{"formula": "GaGeIr₂Sr", "sg": "P4/nmm", "xc": "r2SCAN", "abs. cross section per particle volume (small sphere in water, 400–700 nm) [μm²/μm³]": 17, "abs. cross section per particle volume (small sphere in water, 700–1350 nm) [μm²/μm³]": 5.5}
{"formula": "C₃N₃Sb₂Ti₈", "sg": "P3̄m1", "xc": "r2SCAN", "abs. cross section per particle volume (small sphere in water, 400–700 nm) [μm²/μm³]": 19, "abs. cross section per particle volume (small sphere in water, 700–1350 nm) [μm²/μm³]": 4.3}
{"formula": "Mn2CoRu", "sg": "P4/mmm", "xc": "r2SCAN", "abs. cross section per particle volume (small sphere in water, 400–700 nm) [μm²/μm³]": 11, "abs. cross section per particle volume (small sphere in water, 700–1350 nm) [μm²/μm³]": 4.2}
{"formula": "In₄Ni", "sg": "Im3̄m", "xc": "r2SCAN", "abs. cross section per particle volume (small sphere in water, 400–700 nm) [μm²/μm³]": 15, "abs. cross section per particle volume (small sphere in water, 700–1350 nm) [μm²/μm³]": 3.0}
{"formula": "Ir₄Mn₃Ni", "sg": "Pmmm", "xc": "r2SCAN", "abs. cross section per particle volume (small sphere in water, 400–700 nm) [μm²/μm³]": 7.3, "abs. cross section per particle volume (small sphere in water, 700–1350 nm) [μm²/μm³]": 3.5}
{"formula": "Cu₂Si₂Tb", "sg": "I4/mmm", "xc": "r2SCAN", "abs. cross section per particle volume (small sphere in water, 400–700 nm) [μm²/μm³]": 15, "abs. cross section per particle volume (small sphere in water, 700–1350 nm) [μm²/μm³]": 6.5}
{"formula": "ordered ZrSn₀.₅Ge₀.₅Te", "sg": "P4̄m2", "xc": "r2SCAN", "abs. cross section per particle volume (small sphere in water, 400–700 nm) [μm²/μm³]": 9.7, "abs. cross section per particle volume (small sphere in water, 700–1350 nm) [μm²/μm³]": 3.5}
{"formula": "Ag₃Ca₂Sn₄", "sg": "Fmmm", "xc": "r2SCAN", "abs. cross section per particle volume (small sphere in water, 400–700 nm) [μm²/μm³]": 17, "abs. cross section per particle volume (small sphere in water, 700–1350 nm) [μm²/μm³]": 3.5}
{"formula": "Cu6SnSi", "sg": "Pmm2", "xc": "r2SCAN", "abs. cross section per particle volume (small sphere in water, 400–700 nm) [μm²/μm³]": 15, "abs. cross section per particle volume (small sphere in water, 700–1350 nm) [μm²/μm³]": 6.8}
{"formula": "SnTeZr₆", "sg": "Pm3̄", "xc": "r2SCAN", "abs. cross section per particle volume (small sphere in water, 400–700 nm) [μm²/μm³]": 16, "abs. cross section per particle volume (small sphere in water, 700–1350 nm) [μm²/μm³]": 5.3}
{"formula": "Co₄PdZr", "sg": "F4̄3m", "xc": "r2SCAN", "abs. cross section per particle volume (small sphere in water, 400–700 nm) [μm²/μm³]": 13, "abs. cross section per particle volume (small sphere in water, 700–1350 nm) [μm²/μm³]": 3.4}
{"formula": "SiTi₃", "sg": "Pm3̄m", "xc": "r2SCAN", "abs. cross section per particle volume (small sphere in water, 400–700 nm) [μm²/μm³]": 16, "abs. cross section per particle volume (small sphere in water, 700–1350 nm) [μm²/μm³]": 4.6}
{"formula": "Hf₂N₂Ti", "sg": "C2/m", "xc": "r2SCAN", "abs. cross section per particle volume (small sphere in water, 400–700 nm) [μm²/μm³]": 17, "abs. cross section per particle volume (small sphere in water, 700–1350 nm) [μm²/μm³]": 5.5}
{"formula": "RhSrZn₂", "sg": "Cmcm", "xc": "r2SCAN", "abs. cross section per particle volume (small sphere in water, 400–700 nm) [μm²/μm³]": 21, "abs. cross section per particle volume (small sphere in water, 700–1350 nm) [μm²/μm³]": 6.1}
{"formula": "AsIrZr", "sg": "Imm2", "xc": "r2SCAN", "abs. cross section per particle volume (small sphere in water, 400–700 nm) [μm²/μm³]": 10, "abs. cross section per particle volume (small sphere in water, 700–1350 nm) [μm²/μm³]": 5.2}
{"formula": "LiO₆Pb₂Pd", "sg": "P2₁/c", "xc": "r2SCAN", "abs. cross section per particle volume (small sphere in water, 400–700 nm) [μm²/μm³]": 8.3, "abs. cross section per particle volume (small sphere in water, 700–1350 nm) [μm²/μm³]": 6.3}